Calculated properties

Q: What does DFT-PBEsol give for the (101) facet of Pd₄RhY₅ (P4/mmm) (film thickness 6.8 Å)?
A: The E_vac − EF is 3.7 eV.